DFT results

| crystal | space group | theory | bare plasma frequency ωpl [eV] | √⟨v_F²⟩ [×10⁵ m/s] | product of electrical resistivity ρ and carrier mean free path λ [×10⁻¹⁶ Ω m²] | minimum plasma energy ħω_p [eV] | plasma frequency along the direction where it is highest [eV] | product of bulk resistivity and mean free path (ρ0λ) along the optimal axis [×10⁻¹⁶ Ω m²] |
|---|---|---|---|---|---|---|---|---|
| LaNi₂Si | Cmcm | r2SCAN | 3.89 | 3.84 | 13.4 | 3.11 | 4.46 | 10.4 |